Computed values

DFT-HSE06 run on CaZn3Se3Te (R3m) (remark: doubtful: the cell is unstable against strain in DFT) finished: elastic constant C11 = 70.10 GPa, elastic constant C12 = 36.74 GPa, elastic constant C13 = 29.73 GPa, elastic constant C33 = 95.11 GPa, elastic constant C44 = -21.94 GPa
MACE-MPA-0 (machine-learned potential) run on InGa2AlSb3As (P1) finished: volume = 29.7 Å³/atom
vdW-DF2 run on LuCuNO (P4/mmm, tetragonal) finished: computed band gap = 0.00 eV
PET-OMat-S (machine-learned potential) run on YZn (Cmcm, orthorhombic), in the YAl lattice (remark: without LO-TO splitting) finished: highest zone-center phonon frequency = 166 cm-1
DFT-PBEsol run on enargite-type copper(I) tetrathiophosphate finished: lowest optical phonon at the zone centre (negative if imaginary) = 66.12 cm⁻¹
PBE0-1/3 run on tetragonal silicon(IV) sulfide, -0.8% (001) biaxial strain finished: computed band gap = 5.50 eV
DFT (LDA) run on LiSrN (P42/mmc) finished: volume = 17.2 Å³/atom
SCAN+rVV10 run on Si2Sn (P4/nmm, tetragonal) finished: density of states within about 0.2 eV of the Fermi level = 0.290 states/eV per atom